Computed values

GGA-PBEsol run on MoSn2 intermetallic [No. 180] finished: calculated Eg^dir = 0.333 eV
GGA-PBE run on Co2Ni2CuPd intermetallic [No. 156], uniaxial ε_[0001] = +2%, ε⊥ = 0 finished: DOS near EF (about ±0.4 eV) = 1.193 states/eV per atom, spin polarisation of the electronic states near the Fermi level = -67.93 %, highest spin moment of any atom = 1.854 μ_B, total energy per atom referenced to zero strain = 4.516 meV atom⁻¹, stress along the uniaxial loading direction (positive for tension) = 5.924 GPa
PET-MAD-S 1.6 (machine-learned potential) run on PbSi7 (lead silicide) [No. 121] finished: volume per atom = 22.2 Å^3/atom
GW (G₀W₀@PBE) run on O4SiSn [No. 65], (100) in-plane biaxial strain of -1.6% finished: calculated Eg^dir = 4.026 eV